crystal	case	method	remark	result
gas-phase dissociation AlCl2(OPh) → AlCl2 + OPh	-	ωB97M-V//ωB97X-D3(BJ)	not checked against measurements	bond dissociation energy (BDE) at 0 K 4.14 eV
α-quartz SiO2(0001) with 9.7 OH per nm², all in geminal Si(OH)2 pairs	etch step (*O)2Si(OH)2 + HF(g) → (*O)SiF(OH)2 + *OH (HF breaking the Si-O back bond, with a neighbouring group of the surface as the proton's relay), 1.44 nm² cell	ωB97M-V//r²SCAN+rVV10	r2SCAN+rVV10 missed its lab check on barriers; a higher saddle may lie on the way	activation energy Ea, referenced to the adsorbed state 1.83 eV; ETS relative to the separated reactants 1.37 eV; reverse activation barrier, Ea,rev 0.86 eV
Mn on Mo's site in free-standing monolayer 2H-MoSe2	-	rev-vdW-DF2	its spin or shape changed in this method; such values missed their lab check	ε(+1/0) − Ev 0.46 eV; Ec − ε(+1/0) 1.04 eV; ε(+1/0) vs. vacuum -5.08 eV; ε(0/−1) − Ev 1.28 eV; Ec − ε(0/−1) 0.22 eV; ε(0/-1) vs. vacuum -4.26 eV
perovskite CaZrO3	stress-free, space group Pnma, pseudocubic axes a ≤ b ≤ c, single domain at 0 K and fixed strain	LDA	not checked against measurements	dielectric constant along a between fields of ±1 MV/cm 51.4; P_ind along a at 1 MV/cm 4.46 μC cm⁻²; dielectric energy density under a field of 1 MV/cm applied along a 2.21 J/cm³
Σ57 (445)[1-10] symmetric tilt grain boundary in CsCl-type NiAl	-	r²SCAN	-	distance from the centre of the largest interstitial void to the nearest atomic nucleus 2.09 angstrom
dissociative electron ionisation of isolated CH2(SiH3)2 to SiH3CH2SiH2⁺ + H + 2e⁻ (cation rearranged)	parent molecule: 1,3-disilapropane	CCSD(T)//ωB97X-D3(BJ)	not checked against measurements	Eth (thermochemical, 0 K) 10.56 eV
the aqueous cleavage of the Si-O bond of SiF2-O in the ring SiF2O(SiH2O)2 (a cluster model of strained SiO2) by F⁻	3 further explicit waters, etchant at 1 mol/L, associative path	PBE0-D3(BJ)/SMD//B3LYP-D4	this method missed its lab check; the change with temperature is unreliable	log10 of the Eyring rate constant per bond (s⁻¹) at 80 °C and 1 M etchant 5.9
breaking of the Si-O bond in a cluster model of SiO2, Si(OH)2F-OSi(OH)3, by H3PO4 with H3O⁺ participation in the aqueous phase	3 further explicit waters, etchant at 1 mol/L, its parts already together, associative path	ωB97M-V/SMD//B3LYP-D4	this method missed its lab check	electronic energy change on forming the reactant complex from the isolated reactants -73.8 kJ mol⁻¹; electronic energy of transition state 1 (silicon–oxygen bond formation) referenced to the infinitely separated reactants -37.8 kJ mol⁻¹; electronic energy change from the separated reactants to the first intermediate (adduct) -55.1 kJ mol⁻¹; second-step (H transfer) transition-state electronic energy relative to the reactants at infinite separation -17.9 kJ mol⁻¹; relative electronic energy of the second intermediate (adduct, separated reactants set to zero) -28.0 kJ mol⁻¹; electronic energy of TS3 (Si-O bond cleavage) relative to the separated reactants -25.7 kJ mol⁻¹